Calculated properties

Crystal & System & Theory & Average Ir–Cl bond length [Å] & d$_{avg}$(Ir–OH₂) [Å] & Number of H-bonds donated to outer-shell waters & Number of hydrogen bonds donated to the solute by outer-shell water molecules \\
\hline
water-solvated [IrCl4(H2O)2] complex & octahedral, doublet & B3LYP-D4/C-PCM with 12 explicit outer waters & 2.340 & 2.058 & 4 & 3 \\